Computed values

Q: What does r²SCAN give for a Ga atom (neighbours O at 1.81, 1.83 and 1.84 Å; nearest metal Ga at 3.16 Å; 1.81 Å from the defect) with the most spin in its sphere at an O vacancy (charge +1; the missing O was bonded to 1 Ga and 3 Zn; nearest metals Ga at 1.8 Å, Zn at 2.1 Å, Zn at 2.2 Å, Zn at 2.2 Å and In at 2.9 Å) in amorphous oxide with a metal composition of In:Ga:Zn = 1:1:2 (remark: not checked against measurements; a learned potential made the glass; it may ionize in a larger cell; this method's Ga and In couplings were 30 to 70% too small in two measured radicals; the isotropic part lacks core polarization; this form is never the stable one in HSE06)?
A: The isotropic ⁶⁹Ga hyperfine coupling is 939 MHz, the principal ⁶⁹Ga hyperfine value (smallest in size) is 894 MHz, the principal ⁶⁹Ga hyperfine value (middle in size) is 899 MHz and the principal ⁶⁹Ga hyperfine value (largest in size) is 1022 MHz.